DFT results

At the HSE06 level, SrAlF6 (Fm-3m) shows a density of states within about 0.2 eV of the Fermi energy of 1.515 states/eV per atom.

At the PBEsol level, LaPt₂Y (Amm2) (-0.8% biaxial strain in the (001) plane) shows a density of states within about 0.2 eV of the Fermi energy of 0.669 states/eV per atom, an avg. Fermi velocity vF of 4.779 10⁵ m/s, an E(ε) − E(0) of 1.365 meV/atom and an average of the two in-plane principal stresses (tension taken as positive) of -1.166 GPa.

At the MS-PBEl level, Zn₆Zr (Fm3̄m) (remark: doubtful) shows a density of states within about 0.2 eV of the Fermi energy of 0.822 states/eV per atom.

According to PBEsol, B₄ScTa (P6/mmm) (on the lattice of ScVB4) has a density of states within about 0.2 eV of the Fermi energy of 0.140 states/eV per atom, an orientationally averaged unscreened plasma frequency of 4.522 eV, a free-carrier plasma energy in the ab plane of 4.886 eV, a ⟨ρλ⟩ (orientational average) of 18.57 10⁻¹⁶ Ω m², an ab-plane ρ × λ of 15.49 10⁻¹⁶ Ω m² and a ρ × λ parallel to the c axis of 30.76 10⁻¹⁶ Ω m².